Within PBE, Ba3ZrRuSnO9 [Amm2] is found to have an atomic volume of 14.3 Å³ per atom.